Formula; Symmetry; Theory; Result
C₃₈H₃₄Br₂P₂Pd; P1̄; r2SCAN+rVV10; enthalpy of formation 0.0 eV per atom
NiPtCu₃; Pnma; r2SCAN; "DOS at the Fermi level (SOC included) 0.62 per eV per atom; spin-orbit-corrected cohesive energy E_coh 4.34 eV per atom"